[mTASK] VTlF3 (Pm-3m, cubic): net spin moment = 0.00 μ_B/atom
[r2SCAN+rVV10] Mg3NiO4 (Pm-3m, cubic), -3% uniaxial strain parallel to [110]: net spin moment = 0.00 μ_B/atom
[PBEsol] η-Mn3N2 (I4/mmm), -1.5% biaxial strain in the (001) plane: net spin moment = 0.00 μ_B/atom
[vdW-DF] Mg2MnHf3Ir6 (Immm, orthorhombic): net spin moment = 0.41 μ_B/atom